{"compound": "AgLaZnIn₂", "space_group": "I4̄m2", "method": "HSE06", "density of states within about 0.2 eV of the Fermi level [states/eV per atom]": 0.353}
{"compound": "WRu₂Co", "space_group": "P4/mmm", "method": "r²SCAN", "density of states within about 0.2 eV of the Fermi level [states/eV per atom]": 0.816, "mean Fermi velocity [10⁵ m/s]": 4.107, "Drude plasma energy (mean over directions) [eV]": 5.851, "Drude plasma energy (in the basal plane) [eV]": 6.073, "Drude plasma energy (along c) [eV]": 5.380, "resistivity times mean free path, ρλ (mean over directions) [10⁻¹⁶ Ω m²]": 7.485}
{"compound": "copper germanide (Cu₃Ge)", "space_group": "I4/mmm", "method": "LDA", "density of states within about 0.2 eV of the Fermi level [states/eV per atom]": 0.249, "mean Fermi velocity [10⁵ m/s]": 8.770}
{"compound": "CaRhSi", "space_group": "P4/nmm", "method": "r²SCAN", "density of states within about 0.2 eV of the Fermi level [states/eV per atom]": 0.451, "shear modulus (Hill average) [GPa]": 52.59, "Young's modulus (Hill average) [GPa]": 128.4, "elastic constant C11 [GPa]": 179.5, "elastic constant C12 [GPa]": 68.35, "elastic constant C13 [GPa]": 46.48}